Computed values

| compound | symmetry | case | theory | remark | result |
|---|---|---|---|---|---|
| PdRu<sub>3</sub>Sc<sub>4</sub> | P4/mmm | neutral palladium vacancy defect, periodic cell with 32 atoms | r2SCAN+rVV10 | - | density of states within about 0.4 eV of the Fermi level 0.552 states/eV per atom |
| Zr3ZnIn2 | P4/mmm | (110) surface, 8.7 Å film | DFT (LDA) | - | work function 4.13 eV |
| Co<sub>5</sub>Ir<sub>3</sub>Mo<sub>8</sub> | Fmm2 | - | rMS-RPBEl | doubtful: it includes the strain energy of another functional's geometry | energy of formation -0.08 eV/atom |
| La<sub>2</sub>MgMnO<sub>6</sub> (11-20) surface | R-3 | 11.0 Å thick film | SevenNet-l3i5 (machine-learned potential) | - | surface energy 0.96 J/m2 |
| SrAu2Sn2 | P4/nmm | (100) surface, 7.0 Å film | DFT-r2SCAN | doubtful | density of states within about 0.2 eV of the Fermi level 0.477 states/eV per atom |
| NbRh | P4/mmm | W substituting for Nb, 6.25% W | TM | - | density of states within about 0.4 eV of the Fermi level 0.820 states/eV per atom |
| F<sub>2</sub>Mg | - | (110) surface slab, t ≈ 10 Å, outermost F atoms replaced with Br | r2SCAN+D3(BJ)-ATM | - | ionization energy 5.15 eV |
| B<sub>4</sub>Ti<sub>3</sub>V | Cm | - | DFT-PBEsol | doubtful: it relaxed to a cell whose proportions differ from the given one's by over 8% | energy of formation -0.88 eV/atom |
| MgPd<sub>5</sub>Te | P4/mmm | - | HSE12 | - | density of states within about 0.4 eV of the Fermi level 0.203 states/eV per atom |
| NbNi<sub>8</sub> (100) surface | I4/mmm | 3.7 Å thick film | DFT-HSE06 | - | net moment 0.60 μB/atom |
| Ag<sub>8</sub>Al | I4/mmm | - | LAK | - | density of states within about 0.4 eV of the Fermi level 0.259 states/eV per atom |
| TiTa | P4/mmm | (101) surface, 10.3 Å film | DFT-PBEsol | - | calculated band gap 0.00 eV |